With HSE06+D3, we obtain for KGe2N3 [#36] a formation energy of -0.3 eV per atom. Calculations on InAsF6 [#148] with DFT (r2SCAN) yield a formation energy of -2.3 eV per atom. With r2SCAN+rVV10, we obtain for lithium ytterbium antimonide (LiYbSb) [#62] a formation energy of -1.1 eV per atom. Calculations on Cs2SiP2 [#72] with DFT (r2SCAN) yield a formation energy of -0.6 eV per atom. Calculations on ordered In0.875Ga0.125As [#216] with HSE06+D3 yield a formation energy of -0.3 eV per atom. Calculations on NaPb3Te4 [Cmmm] with r2SCAN+rVV10 yield a formation energy of -0.5 eV per atom. With DFT (r2SCAN), we obtain for yttrium molybdenum carbide (YMoC2) [#62] a formation energy of -0.4 eV per atom. Calculations on gadolinium zirconium oxide (Gd2ZrO5) [#15] with DFT (r2SCAN) yield a formation energy of -3.7 eV per atom. Calculations on Ga5P3Te3 [Cc] with hybrid DFT (HSE06) yield a formation energy of -0.4 eV per atom. Calculations on bismuth magnesium telluride (Bi4MgTe7) [#164] with optB86b-vdW yield a formation energy of -0.3 eV per atom. Calculations on nickel gallium germanide (Ni4GaGe3) [#8] with DFT (r2SCAN) yield a formation energy of -0.3 eV per atom. Calculations on barium molybdenum oxide (Ba3Mo2O7) [#139] with hybrid DFT (HSE06) yield a formation energy of -2.5 eV per atom. With DFT-PBEsol, we obtain for ruthenium zinc tin antimonide (RuZn15Sn16Sb32) [#81] a formation energy of 0.0 eV per atom. With DFT (r2SCAN), we obtain for MgRh6SiAs3 [#187] a formation energy of -0.7 eV per atom. With DFT (r2SCAN), we obtain for the La-Ce-Ni-Pt compound LaCeNiPt [#38] a formation energy of -0.7 eV per atom. Calculations on the Ta-Mo compound TaMo4 [#87] with DFT (r2SCAN) yield a formation energy of -0.1 eV per atom. With r2SCAN+rVV10, we obtain for sodium gadolinium bromide (NaGdBr4) [#13] a formation energy of -2.0 eV per atom. Calculations on La5PSe4 [#166] with r2SCAN+rVV10 yield a formation energy of -2.2 eV per atom. Calculations on BaCaPrBiO6 [#2] with r2SCAN+rVV10 yield a formation energy of -2.6 eV per atom. With r2SCAN+rVV10, we obtain for 4H hexagonal elemental silver a formation energy of 0.0 eV per atom. With DFT (r2SCAN), we obtain for MgPd2Au [I4/mmm] a formation energy of -0.5 eV per atom. Calculations on calcite-type indium orthoborate with r2SCANh yield a formation energy of -2.3 eV per atom. With DFT (r2SCAN), we obtain for LaPt4Ga6 [P-6m2] a formation energy of -0.8 eV per atom. With r2SCAN+rVV10, we obtain for La2Rh3Si5 [Ibam] a formation energy of -1.0 eV per atom.